Computed values

crystal  space group  theory  remark  result
Li2PbCrO4  I-42m  PBEsol  doubtful: the cell is unstable against strain in DFT  G_VRH 23.41 GPa; E_Hill 64.50 GPa; elastic tensor component C11 157.8 GPa; elastic tensor component C12 66.70 GPa; elastic tensor component C13 66.25 GPa; elastic tensor component C33 99.33 GPa
Li3BiO4  P2/c  PBEsol  doubtful  hole effective mass (harmonic mean over directions) 1.783 m_0
Cr2TaMoC4  P2/m  r2SCAN  -  longitudinal sound speed in the polycrystalline material 7.643 km s⁻¹; S-wave velocity of the polycrystalline material 4.563 km s⁻¹; elastic Debye temperature θD 699.4 K
ZrZnInAl  Pmmm  PBEsol  -  mean atomic volume 18 Å3/atom